Calculated properties

Compound	Symmetry	Functional	Remark	Highest zone-center phonon [cm-1]
MgAu2Ga	Fm-3m	PET-OMat-S (machine-learned potential)	without LO-TO splitting	213
tetragonal Pd3NiAu2	#123	PBEsol	without LO-TO splitting	239